compound & case & theory & remark & result \\
\hline
Cl as an interstitial at the interface of Si0.5Ge0.5 on Si(111) & 1.95×10¹⁴ per cm² & r²SCAN & the alloy is an ordered stand-in & interface segregation energy E_seg with respect to bulk Si -0.23 eV; E(solute at interface) − E(solute in bulk Si0.5Ge0.5) 0.03 eV; impurity energy in bulk Si0.5Ge0.5 relative to bulk silicon -0.26 eV \\
Zn in place of Ge or Si at the interface of Si0.5Ge0.5 on Si(111) & 1.95×10¹⁴ per cm² & HSE06 & the alloy is an ordered stand-in & interface segregation energy E_seg with respect to bulk Si -0.53 eV; E(solute at interface) − E(solute in bulk Si0.5Ge0.5) 0.06 eV; impurity energy in bulk Si0.5Ge0.5 relative to bulk silicon -0.59 eV \\
aluminum replacing germanium or silicon at the interface of Si0.5Ge0.5 grown on (001)-oriented germanium & 1.55×10¹⁴ atoms/cm² & r²SCAN & the alloy is an ordered stand-in & interface segregation energy E_seg with respect to bulk Ge 0.03 eV; E(solute at interface) − E(solute in bulk Si0.5Ge0.5) -0.24 eV; impurity energy in bulk Si0.5Ge0.5 relative to bulk germanium 0.27 eV \\
Be in place of Al or In at the interface of In0.5Al0.5As on InP(001) & 1.43×10¹⁴ per cm² & r²SCAN & - & E(solute at interface) − E(solute in bulk InP) -0.12 eV; E(solute at interface) − E(solute in bulk In0.5Al0.5As) -0.03 eV; partitioning energy (bulk In0.5Al0.5As minus bulk InP) -0.09 eV \\
Mg in place of Al or Ga at the interface of Al0.25Ga0.75As on GaAs(001) & 0.78×10¹⁴ per cm² & r²SCAN & - & E(solute at interface) − E(solute in bulk GaAs) 0.00 eV; E(solute at interface) − E(solute in bulk Al0.25Ga0.75As) -0.03 eV \\
Co in place of Ni at the interface of NiSi(010) on Si(001) & 1.69×10¹⁴ per cm² & r²SCAN & an idealized interface; this method failed its lab check & E(solute at interface) − E(solute in bulk NiSi) -0.09 eV; Δφ_Bn, doped minus clean interface 0.01 eV \\
C_Si at the Er3Si5(0001)/Si(111) interface & 1.3×10¹⁴ atoms/cm² & r²SCAN & another sort of site lies lower; an idealized interface; this method failed its lab check & interface segregation energy E_seg with respect to bulk Si -0.06 eV; E(solute at interface) − E(solute in bulk Er3Si5) -0.60 eV; impurity energy in bulk Er3Si5 relative to bulk silicon 0.54 eV; Δφ_Bn, doped minus clean interface 0.03 eV \\
Sb_As at the In0.5Al0.5As/In0.5Ga0.5As(001) interface & 0.72×10¹⁴ atoms/cm² & r²SCAN & - & E(solute at interface) − E(solute in bulk In0.5Ga0.5As) 0.00 eV; E(solute at interface) − E(solute in bulk In0.5Al0.5As) -0.14 eV; shift of the VBO and CBO (In0.5Al0.5As − In0.5Ga0.5As) 0.00 eV \\
Co in place of Pt at the interface of PtSi(110) on Si(111) & 0.65×10¹⁴ per cm² & r²SCAN & an idealized interface; this method failed its lab check & E(solute at interface) − E(solute in bulk PtSi) 0.33 eV; Δφ_Bn, doped minus clean interface 0.03 eV \\
Al in place of Si at the interface of CoSi2(001) on Si(001), with half a plane of Co & 1.69×10¹⁴ per cm² & HSE06 & the contact is strongly strained; an idealized interface; the same calculation in r2SCAN failed its lab check & interface segregation energy E_seg with respect to bulk Si -1.39 eV; E(solute at interface) − E(solute in bulk CoSi2) -0.28 eV; impurity energy in bulk CoSi2 relative to bulk silicon -1.11 eV \\
interfacial Mg occupying the In site at the Au(001)/InP(001) contact & 0.72×10¹⁴ atoms/cm² & r²SCAN & the reference site may not be converged; an idealized interface; this method failed its lab check on Si and Ge & E(solute at interface) − E(solute in bulk InP) -0.56 eV \\
Cd_Ga at the InAs/GaSb(001) interface & 1.33×10¹⁴ atoms/cm² & r²SCAN & - & E(solute at interface) − E(solute in bulk GaSb) -0.03 eV \\
O as an interstitial at the interface of CoSi2(110) on Si(110) & 1.59×10¹⁴ per cm² & HSE06 & the contact is strongly strained; this method puts another site lower; an idealized interface; the same calculation in r2SCAN failed its lab check & interface segregation energy E_seg with respect to bulk Si -0.06 eV; E(solute at interface) − E(solute in bulk CoSi2) -1.32 eV; impurity energy in bulk CoSi2 relative to bulk silicon 1.26 eV \\
NiSi0.5Ge0.5(010)/Si0.5Ge0.5(001) contact with La_Ni at the interface & 1.62×10¹⁴ atoms/cm² & HSE06 & another sort of site lies lower; a nearly equal site gives another shift; an idealized interface; the same calculation in r2SCAN failed its lab check & E(solute at interface) − E(solute in bulk NiSi0.5Ge0.5) -2.24 eV; Δφ_Bn, doped minus clean interface 0.01 eV \\
substitutional As impurity (Ge or Si site) at the Si0.5Ge0.5-on-Si(001) interface & 1.69×10¹⁴ atoms/cm² & HSE06 & the alloy is an ordered stand-in & interface segregation energy E_seg with respect to bulk Si 0.00 eV; E(solute at interface) − E(solute in bulk Si0.5Ge0.5) -0.07 eV; impurity energy in bulk Si0.5Ge0.5 relative to bulk silicon 0.07 eV \\
Sn_(Ge,Si) at the CoSi2(001)/Si0.5Ge0.5(001) interface & 1.62×10¹⁴ atoms/cm² & HSE06 & the contact is strongly strained; an idealized interface; the same calculation in r2SCAN failed its lab check & E(solute at interface) − E(solute in bulk Si0.5Ge0.5) -0.03 eV; E(solute at interface) − E(solute in bulk CoSi2) -0.87 eV; partitioning energy (bulk CoSi2 minus bulk Si0.5Ge0.5) 0.83 eV \\
W dopant on the interfacial Ni site of the NiSi(010)/Si(001) contact & 1.69×10¹⁴ atoms/cm² & r²SCAN & an idealized interface; this method failed its lab check & E(solute at interface) − E(solute in bulk NiSi) -0.61 eV; Δφ_Bn, doped minus clean interface 0.04 eV \\
Si-on-Si0.75Ge0.25(001) heterojunction with Be incorporated on an interfacial Ge or Si lattice site & 1.66×10¹⁴ atoms/cm² & HSE06 & the alloy is an ordered stand-in & E(solute at interface) − E(solute in bulk Si0.75Ge0.25) 0.00 eV; interface segregation energy E_seg with respect to bulk Si -0.31 eV; energy to move the impurity from the Si0.75Ge0.25 interior to the silicon interior 0.32 eV \\
Si-on-Si0.75Ge0.25(001) heterojunction with Ga incorporated on an interfacial Ge or Si lattice site & 1.66×10¹⁴ atoms/cm² & r²SCAN & the alloy is an ordered stand-in & E(solute at interface) − E(solute in bulk Si0.75Ge0.25) 0.00 eV; interface segregation energy E_seg with respect to bulk Si -0.14 eV; energy to move the impurity from the Si0.75Ge0.25 interior to the silicon interior 0.14 eV \\
B in place of Ge at the interface of NiGe(001) on Ge(001) & 1.03×10¹⁴ per cm² & HSE06 & another sort of site lies lower; the contact is strongly strained; an idealized interface; the same calculation in r2SCAN failed its lab check & interface segregation energy E_seg with respect to bulk Ge -0.46 eV; E(solute at interface) − E(solute in bulk NiGe) -0.96 eV; impurity energy in bulk NiGe relative to bulk germanium 0.50 eV \\
Ge replacing Ga or In at the interface of In0.5Ga0.5P grown on GaAs(001) & 0.78×10¹⁴ atoms/cm² & r²SCAN & - & E(solute at interface) − E(solute in bulk GaAs) -0.03 eV; E(solute at interface) − E(solute in bulk In0.5Ga0.5P) -0.14 eV \\
Tl in place of Ge or Si at the interface of Si0.75Ge0.25 on Si(001) & 0.84×10¹⁴ per cm² & r²SCAN & the alloy is an ordered stand-in & interface segregation energy E_seg with respect to bulk Si -0.10 eV; E(solute at interface) − E(solute in bulk Si0.75Ge0.25) 0.06 eV \\
interstitial sodium at a rough SiO2/Si(001) interface & 0.42×10¹⁴ atoms/cm² & r²SCAN & an idealized interface; this method failed its lab check & interface segregation energy E_seg with respect to bulk Si -2.51 eV \\
interfacial H interstitial, NiGe(101) on Ge(111) & 1.79×10¹⁴ atoms/cm² & HSE06 & an idealized interface; the same calculation in r2SCAN failed its lab check & interface segregation energy E_seg with respect to bulk Ge -1.70 eV; E(solute at interface) − E(solute in bulk NiGe) -0.69 eV; impurity energy in bulk NiGe relative to bulk germanium -1.01 eV \\
P in place of Si at the interface of SiO2 on Si(001), graded model & 0.84×10¹⁴ per cm² & r²SCAN & an idealized interface; this method failed its lab check & interface segregation energy E_seg with respect to bulk Si -0.22 eV \\
Ge/Si0.25Ge0.75(001) heterojunction with an interfacial Ge or Si atom replaced by Al & 1.59×10¹⁴ atoms/cm² & r²SCAN & the alloy is an ordered stand-in & E(solute at interface) − E(solute in bulk Si0.25Ge0.75) -0.13 eV; interface segregation energy E_seg with respect to bulk Ge 0.03 eV; energy to move the impurity from the Si0.25Ge0.75 interior to the germanium interior -0.16 eV \\
sulfur replacing germanium or silicon at the interface of Si0.5Ge0.5 grown on (001)-oriented germanium & 0.78×10¹⁴ atoms/cm² & r²SCAN & the alloy is an ordered stand-in & interface segregation energy E_seg with respect to bulk Ge -0.17 eV; E(solute at interface) − E(solute in bulk Si0.5Ge0.5) 0.06 eV \\
Pd dopant on the interfacial Ti site of the TiSi(101)/Si(001) contact & 1.69×10¹⁴ atoms/cm² & HSE06 & another sort of site lies lower; a lone dopant may differ; an idealized interface; the same calculation in r2SCAN failed its lab check & E(solute at interface) − E(solute in bulk TiSi) 0.01 eV; Δφ_Bn, doped minus clean interface 0.00 eV \\
interfacial Ge impurity occupying the Al, Ga or In site in the In0.5Al0.5As-on-In0.5Ga0.5As(001) heterostructure & 1.44×10¹⁴ atoms/cm² & r²SCAN & - & E(solute at interface) − E(solute in bulk In0.5Ga0.5As) 0.01 eV; E(solute at interface) − E(solute in bulk In0.5Al0.5As) -0.09 eV; partitioning energy (bulk In0.5Al0.5As minus bulk In0.5Ga0.5As) 0.10 eV \\
Mn replacing Ga or In at the interface of In0.25Ga0.75N grown on GaN(0001) & 2.85×10¹⁴ atoms/cm² & r²SCAN & a nearly equal site gives another shift & E(solute at interface) − E(solute in bulk GaN) -0.17 eV; E(solute at interface) − E(solute in bulk In0.25Ga0.75N) 0.04 eV; partitioning energy (bulk In0.25Ga0.75N minus bulk GaN) -0.20 eV; shift of the VBO and CBO (In0.25Ga0.75N − GaN) 0.12 eV \\
Se substituting for Ge or Si at the NiSi0.5Ge0.5(10-1)/Si0.5Ge0.5(111) interface & 0.94×10¹⁴ atoms/cm² & r²SCAN & an idealized interface; this method failed its lab check & E(solute at interface) − E(solute in bulk Si0.5Ge0.5) -2.59 eV; E(solute at interface) − E(solute in bulk NiSi0.5Ge0.5) -1.72 eV; Δφ_Bn, doped minus clean interface -0.05 eV \\
C replacing As or P at the interface of In0.5Ga0.5P grown on GaAs(001) & 0.78×10¹⁴ atoms/cm² & r²SCAN & - & E(solute at interface) − E(solute in bulk GaAs) 0.00 eV; E(solute at interface) − E(solute in bulk In0.5Ga0.5P) -0.22 eV \\